First-principles data

SOGGA predicts that Li2MgCoN2 (#160) (remark: not the ground state) has a near-Fermi-level density of states (DOS, window half-width ≈ 0.4 eV) of 0.442 states/eV per atom, a spin polarisation near the Fermi level of -22.02 % and a largest single-site spin moment (m_max) of 1.730 μB.

WC gives the Ag_{Si} defect in Nb3Si2 (#127) (1/12 substitution) a near-Fermi-level density of states (DOS, window half-width ≈ 0.4 eV) of 0.545 states/eV per atom.

HSE06 hybrid DFT gives the Sc_{Ti} defect in TiPt7 (#12) (1/4 substitution) a near-Fermi-level density of states (DOS, window half-width ≈ 0.4 eV) of 0.604 states/eV per atom.

DFT (PBEsol) predicts that Nb5W4Al (P4/mmm) has a near-Fermi-level density of states (DOS, window half-width ≈ 0.4 eV) of 0.634 states/eV per atom.

rev-vdW-DF2 predicts that the As_{Se} defect in Nb3WSeTe7 (#8) (1/4 substitution) (remark: doubtful: the cells may differ in a second way, such as a distortion that only some of them made, so their differences needn't come from the stated change) has a near-Fermi-level density of states (DOS, window half-width ≈ 0.4 eV) of 0.670 states/eV per atom.

HSE06 hybrid DFT gives the V_{C}^{0} defect (next to 1 Hf and 5 Ta) in HfTa3C4 (#65) (32 atoms per supercell) a near-Fermi-level density of states (DOS, window half-width ≈ 0.4 eV) of 0.226 states/eV per atom.

rev-vdW-DF2 gives the P_{C} defect (site 2 of 2) in TiNbC (#160) (1/8 substitution) a near-Fermi-level density of states (DOS, window half-width ≈ 0.4 eV) of 0.655 states/eV per atom.

r2SCAN meta-GGA gives Y3Fe4Si4 (#217) a near-Fermi-level density of states (DOS, window half-width ≈ 0.4 eV) of 0.815 states/eV per atom.